DFT results

Within ωB97X-D3(BJ), the gas-phase ligand exchange WBr5 + BCl3 → WBr4Cl + BBrCl2 is found to have a transition-state entropy at 298 K and 1 bar (relative to the separated reactants, doublet path, step 1 of 2) of -183.0 J/(mol K) and a zero-point contribution to the transition-state enthalpy (relative to the separated reactants, doublet path, step 1 of 2) of 0.9 kJ/mol.

the vapor-phase conversion of RuOF<sub>4</sub> and Al(CH<sub>3</sub>)<sub>2</sub>Cl into RuOClF<sub>3</sub> and Al(CH<sub>3</sub>)<sub>2</sub>F by exchange of ligands was studied in ωB97X-D3(BJ), where its TS entropy at 298 K and 1 bar relative to separated reactants (singlet pathway, step 1 of 2) equals -171.8 J/(mol K) and its zero-point correction to the barrier measured from the separated reactants for step 1 of 2 on the singlet pathway equals 3.2 kJ mol⁻¹.

Within ωB97X-D3(BJ), the formation of Rh(N(CH3)2)Cl2 and Al(N(CH3)2)2Cl from RhCl3 and Al(N(CH3)2)3 via gas-phase ligand exchange (remark: a ground state's spin is unsure; spin-contaminated) is found to have a TS entropy at 298 K and 1 bar relative to separated reactants (singlet pathway, step 2 of 2) of -191.4 J/(mol K) and a zero-point correction to the barrier measured from the separated reactants for step 2 of 2 on the singlet pathway of 3.3 kJ mol⁻¹.

Within ωB97X-D3(BJ), the gas-phase ligand exchange Ru(CH3)Cp(CO)2 + Zn(C2H5)2 → Ru(C2H5)Cp(CO)2 + Zn(C2H5)(CH3) is found to have a S(TS) − S(reactants) at 298 K and 1 bar, singlet path, reactants at infinite separation of -204.8 J/(mol K) and a zero-point energy contribution to the TS enthalpy on the singlet path relative to isolated reactants of 1.5 kJ mol⁻¹.